Q: What does LAK on r²SCAN geometries give for an O atom (bonded to 2 Ga and 1 Zn at 1.86 to 2.09 Å) in amorphous Ga-Zn oxide (Ga:Zn = 2:1) (defect-free, quenched sample 8) (remark: such values missed their lab check; a learned potential made the glass)?
A: The C_Q (e²qQ/h) of ¹⁷O is 5.19 MHz.

Q: What does HSE06 on r²SCAN geometries give for an O atom (neighbours Ga at 1.81 Å (which has 4 O), In at 2.06 Å (5 O), In at 2.11 Å (6 O); 2.13 Å from the defect) at an O vacancy (charge +2; the missing O was bonded to 1 In, 1 Ga and 1 Zn; nearest metals Ga at 2.4 Å, In at 2.5 Å, Zn at 2.6 Å, Ga at 2.8 Å and Zn at 3.3 Å) in InGaZnO4 in a low-density amorphous state at 5.24 g/cm³ (remark: such values missed their lab check; a learned potential made the glass)?
A: The C_Q (e²qQ/h) of ¹⁷O is 5.58 MHz and the ηQ is 0.18.

Q: What does LAK on r²SCAN geometries give for an O atom (bonded to 4 In; 3.47 Å from the defect) at interstitial H (charge +1; as a hydroxyl; nearest metals In at 2.4 Å, In at 2.6 Å, In at 2.7 Å, In at 2.8 Å and In at 3.1 Å) in amorphous In-Ga-Zn oxide (In:Ga:Zn = 10:1:1) (remark: such values missed their lab check; a learned potential made the glass; the sign means little, as η is near 1)?
A: The C_Q (e²qQ/h) of ¹⁷O is -1.24 MHz.

Task: estimate the r2SCAN result for an O atom (neighbours Zn at 1.82 Å (which has 3 O), Zn at 1.98 Å (4 O), Zn at 2.03 Å (4 O), Zn at 2.03 Å (4 O); 3.03 Å from the defect) at an O vacancy (charge +2; the missing O was bonded to 5 Zn; nearest metals Zn at 2.3 Å, Zn at 2.3 Å, Zn at 2.4 Å, Zn at 2.6 Å and Zn at 2.7 Å) in amorphous Ga-Zn oxide (Ga:Zn = 1:5) (remark: such values missed their lab check; a learned potential made the glass; includes a lasting rearrangement of the glass).
Answer: C_Q (e²qQ/h) of ¹⁷O 3.19 MHz and ηQ 0.22

Q: What does r2SCAN give for an O atom (bonded to 2 In and 2 Zn; 3.67 Å from the defect) at interstitial H (charge -1; as H on metal; nearest metals Zn at 1.6 Å, Zn at 1.7 Å, In at 3.3 Å, Zn at 3.5 Å and In at 3.6 Å) in non-crystalline In-Zn oxide of metal composition In:Zn = 1:1 (remark: such values missed their lab check; a learned potential made the glass; usually not the lowest form at this charge)?
A: The C_Q (e²qQ/h) of ¹⁷O is -1.42 MHz and the ηQ is 0.51.

Q: What does HSE06 on r²SCAN geometries give for an O atom (bonded to 2 In and 1 Ga; 2.74 Å from the defect) at interstitial H (charge -1; as a hydroxyl; nearest metals Ga at 2.4 Å, Ga at 2.5 Å, In at 2.6 Å, Ga at 3.0 Å and Ga at 3.1 Å) in non-crystalline In-Ga oxide of metal composition In:Ga = 1:5 (remark: such values missed their lab check; a learned potential made the glass; metals trap two of the electrons, and in HSE06 such forms are almost never as stable as charge +1)?
A: The C_Q (e²qQ/h) of ¹⁷O is 3.63 MHz.

Task: estimate the LAK on r²SCAN geometries result for an O atom (bonded to 2 In and 1 Zn; 2.82 Å from the defect) at interstitial H (charge -1; as H on metal; nearest metals Zn at 1.7 Å, In at 2.0 Å, Zn at 2.5 Å, In at 3.1 Å and In at 3.3 Å) in non-crystalline In-Zn oxide of metal composition In:Zn = 2:1 (remark: such values missed their lab check; a learned potential made the glass; usually not the lowest form at this charge; includes a lasting rearrangement of the glass).
Answer: C_Q (e²qQ/h) of ¹⁷O 4.88 MHz

Q: What does r²SCAN with semicore states give for an O atom (bonded to 3 In and 1 Ga at 1.90 to 2.41 Å) in amorphous mixed oxide of indium, gallium and zinc in the atomic proportions 2:3:1 (defect-free quenched configuration #5) (remark: such values missed their lab check; a learned potential made the glass)?
A: The C_Q (e²qQ/h) of ¹⁷O is -2.93 MHz.

Task: estimate the LAK on r²SCAN geometries result for an O atom (bonded to 3 Ga; 3.64 Å from the defect) at an O vacancy (charge +2; the missing O was bonded to 3 Ga; nearest metals Ga at 1.8 Å, Ga at 2.4 Å, Ga at 2.6 Å, Ga at 2.9 Å and Ga at 3.3 Å) in non-crystalline Ga-Zn oxide of metal composition Ga:Zn = 5:1 (remark: such values missed their lab check; a learned potential made the glass; includes a lasting rearrangement of the glass).
Answer: C_Q (e²qQ/h) of ¹⁷O 5.60 MHz

Task: estimate the HSE06 on r²SCAN geometries result for an O atom (bonded to 4 In; 2.91 Å from the defect) at an O vacancy holding two H (charge +2; as one H on metal and a hydroxyl; the missing O was bonded to 3 In; nearest metals In at 2.0 Å, In at 2.3 Å, In at 2.7 Å, Zn at 2.8 Å and In at 3.5 Å) in amorphous In-Zn oxide (In:Zn = 5:1) (remark: such values missed their lab check; a learned potential made the glass).
Answer: C_Q (e²qQ/h) of ¹⁷O 3.21 MHz

Q: What does HSE06 on r²SCAN geometries give for an O atom (bonded to 3 In and 1 Zn; 3.20 Å from the defect) at interstitial H (charge -1; as H on metal; nearest metals Zn at 1.7 Å, In at 1.9 Å, In at 3.1 Å, Zn at 3.2 Å and In at 3.2 Å) in amorphous mixed oxide of indium, gallium and zinc in the atomic proportions 4:1:1 (remark: such values missed their lab check; a learned potential made the glass; usually not the lowest form at this charge)?
A: The C_Q (e²qQ/h) of ¹⁷O is 2.37 MHz.

Q: What does r2SCAN give for an O atom (bonded to 3 Ga; 3.91 Å from the defect) at interstitial H (charge -1; as a hydroxyl; nearest metals Ga at 2.4 Å, In at 2.7 Å, Ga at 2.8 Å, Ga at 3.1 Å and Ga at 3.2 Å) in non-crystalline In-Ga oxide of metal composition In:Ga = 1:2 (remark: such values missed their lab check; a learned potential made the glass; metals trap two of the electrons, and in HSE06 such forms are almost never as stable as charge +1; includes a lasting rearrangement of the glass)?
A: The C_Q (e²qQ/h) of ¹⁷O is 6.61 MHz and the ηQ is 0.17.

Q: What does HSE06 on r²SCAN geometries give for an O atom (bonded to 2 Ga and 1 Zn; to 2 Ga and 2 Zn without the defect; 3.95 Å from the defect) at interstitial H (charge +1; as a hydroxyl; nearest metals Zn at 2.4 Å, Zn at 2.4 Å, Zn at 2.4 Å, Zn at 2.7 Å and Ga at 2.7 Å) in non-crystalline Ga-Zn oxide of metal composition Ga:Zn = 1:1 (remark: such values missed their lab check; a learned potential made the glass)?
A: The C_Q (e²qQ/h) of ¹⁷O is 5.49 MHz.

Q: What does r2SCAN give for an O atom (bonded to 2 In and 2 Zn; 2.68 Å from the defect) at an O vacancy (charge +2; the missing O was bonded to 2 In and 2 Zn; nearest metals In at 2.4 Å, In at 2.4 Å, Zn at 2.6 Å, Zn at 3.4 Å and Zn at 3.5 Å) in amorphous mixed oxide of indium, gallium and zinc in the atomic proportions 2:1:3 (remark: such values missed their lab check; a learned potential made the glass)?
A: The C_Q (e²qQ/h) of ¹⁷O is -1.63 MHz and the ηQ is 0.80.

Task: estimate the r²SCAN with semicore states result for an O atom (bonded to 3 In at 2.02 to 2.12 Å) in non-crystalline In-Ga oxide of metal composition In:Ga = 2:1 (defect-free quenched configuration #7) (remark: such values missed their lab check; a learned potential made the glass).
Answer: C_Q (e²qQ/h) of ¹⁷O 4.93 MHz

Task: estimate the r2SCAN result for an O atom (bonded to 2 In and 2 Zn; to 3 In and 1 Zn without the defect; 2.94 Å from the defect) at an O vacancy (charge +2; the missing O was bonded to 2 In and 2 Zn; nearest metals In at 2.4 Å, In at 2.4 Å, Zn at 2.5 Å, Zn at 2.5 Å and Zn at 2.8 Å) in non-crystalline In-Zn oxide of metal composition In:Zn = 1:2 (remark: such values missed their lab check; a learned potential made the glass; includes a lasting rearrangement of the glass).
Answer: C_Q (e²qQ/h) of ¹⁷O -1.78 MHz and ηQ 0.33

Task: estimate the LAK on r²SCAN geometries result for an O atom (bonded to 2 In and 2 Zn at 2.01 to 2.18 Å) in amorphous mixed oxide of indium, gallium and zinc in the atomic proportions 5:1:3 (defect-free quenched configuration #5) (remark: such values missed their lab check; a learned potential made the glass).
Answer: C_Q (e²qQ/h) of ¹⁷O 1.76 MHz

Q: What does LAK on r²SCAN geometries give for an O atom (bonded to 3 Ga; 3.41 Å from the defect) at an O vacancy holding one H (charge -1; as H on metal; the missing O was bonded to 3 Ga; nearest metals Ga at 1.7 Å, Ga at 1.7 Å, Ga at 1.7 Å, Ga at 3.5 Å and Ga at 3.7 Å) in amorphous mixed oxide of indium, gallium and zinc in the atomic proportions 1:4:1 (remark: such values missed their lab check; a learned potential made the glass; metals trap two of the electrons, and in HSE06 such forms are almost never as stable as charge +1)?
A: The C_Q (e²qQ/h) of ¹⁷O is -4.09 MHz.

Q: What does r2SCAN give for an O atom (bonded to 2 In and 1 Ga; to 3 In and 1 Ga without the defect; 3.71 Å from the defect) at an O vacancy with one H 3.2 Å away (charge -1; as H on metal; the missing O was bonded to 4 In; the metals nearest to the vacant site are In at 1.8 Å, In at 1.8 Å, In at 2.4 Å, In at 3.8 Å and In at 3.8 Å) in amorphous In-Ga oxide (In:Ga = 3:1) (remark: such values missed their lab check; a learned potential made the glass; metals trap two of the electrons, and in HSE06 such forms are almost never as stable as charge +1)?
A: The C_Q (e²qQ/h) of ¹⁷O is -4.44 MHz and the ηQ is 0.10.

Task: estimate the LAK on r²SCAN geometries result for an O atom (bonded to 3 Ga at 1.78 to 1.93 Å) in amorphous Ga2O3 (defect-free, quenched sample 6) (remark: such values missed their lab check; a learned potential made the glass).
Answer: C_Q (e²qQ/h) of ¹⁷O 5.23 MHz

Q: What does r2SCAN give for an O atom (bonded to 1 In and 2 Ga; 2.78 Å from the defect) at interstitial H (charge -1; as H on metal; nearest metals Ga at 1.6 Å, In at 2.0 Å, Ga at 2.7 Å, In at 2.7 Å and Ga at 3.3 Å) in non-crystalline In-Ga oxide of metal composition In:Ga = 1:1 (remark: such values missed their lab check; a learned potential made the glass; usually not the lowest form at this charge)?
A: The C_Q (e²qQ/h) of ¹⁷O is 5.07 MHz and the ηQ is 0.10.

Q: What does LAK on r²SCAN geometries give for an O atom (bonded to 3 In and 1 Zn; 3.37 Å from the defect) at interstitial H (charge -1; as a hydroxyl; nearest metals Ga at 2.4 Å, In at 2.8 Å, Zn at 2.9 Å, Zn at 3.0 Å and Ga at 3.6 Å) in amorphous mixed oxide of indium, gallium and zinc in the atomic proportions 3:2:1 (remark: such values missed their lab check; a learned potential made the glass; it may ionize in a larger cell; metals trap two of the electrons, and in HSE06 such forms are almost never as stable as charge +1; includes a lasting rearrangement of the glass)?
A: The C_Q (e²qQ/h) of ¹⁷O is -2.50 MHz.

Task: estimate the r2SCAN result for an O atom (neighbours Zn at 1.90 Å (which has 3 O), Ga at 1.90 Å (4 O), Zn at 2.02 Å (4 O); 3.12 Å from the defect) at an O vacancy with one H 3.7 Å away (charge -1; as H on metal; the missing O was bonded to 2 Ga and 1 Zn; the metals nearest to the vacant site are Zn at 1.4 Å, In at 1.9 Å, Zn at 2.3 Å, Ga at 3.0 Å and Zn at 3.3 Å) in amorphous mixed oxide of indium, gallium and zinc in the atomic proportions 1:1:2 (remark: such values missed their lab check; a learned potential made the glass; metals trap two of the electrons, and in HSE06 such forms are almost never as stable as charge +1).
Answer: C_Q (e²qQ/h) of ¹⁷O 2.91 MHz and ηQ 0.48

Task: estimate the r²SCAN with semicore states result for an O atom (bonded to 1 In and 3 Zn at 1.92 to 2.13 Å) in amorphous mixed oxide of indium, gallium and zinc in the atomic proportions 1:3:6 (defect-free quenched configuration #5) (remark: such values missed their lab check; a learned potential made the glass).
Answer: C_Q (e²qQ/h) of ¹⁷O -1.84 MHz

Q: What does LAK on r²SCAN geometries give for an O atom (bonded to 2 In, 1 Ga and 1 Zn; 2.84 Å from the defect) at an O vacancy with one H 3.5 Å away (charge -1; as H on metal; the missing O was bonded to 2 In and 1 Zn; the metals nearest to the vacant site are In at 1.6 Å, Zn at 1.7 Å, Zn at 1.8 Å, In at 3.6 Å and Zn at 4.0 Å) in amorphous mixed oxide of indium, gallium and zinc in the atomic proportions 2:1:2 (remark: such values missed their lab check; a learned potential made the glass; metals trap two of the electrons, and in HSE06 such forms are almost never as stable as charge +1; the sign means little, as η is near 1)?
A: The C_Q (e²qQ/h) of ¹⁷O is 1.93 MHz.

Task: estimate the r²SCAN with semicore states result for an O atom (bonded to 2 In, 1 Ga and 1 Zn at 1.93 to 2.44 Å) in amorphous mixed oxide of indium, gallium and zinc in the atomic proportions 2:1:1 (defect-free quenched configuration #8) (remark: such values missed their lab check; a learned potential made the glass).
Answer: C_Q (e²qQ/h) of ¹⁷O -3.51 MHz

Q: What does LAK on r²SCAN geometries give for an O atom (bonded to 2 Ga and 2 Zn; 2.69 Å from the defect) at an O vacancy (charge +2; the missing O was bonded to 1 Ga and 3 Zn; nearest metals Zn at 2.1 Å, Ga at 2.3 Å, Zn at 2.5 Å, Zn at 2.7 Å and Zn at 2.9 Å) in non-crystalline Ga-Zn oxide of metal composition Ga:Zn = 1:2 (remark: such values missed their lab check; a learned potential made the glass; includes a lasting rearrangement of the glass)?
A: The C_Q (e²qQ/h) of ¹⁷O is 1.69 MHz.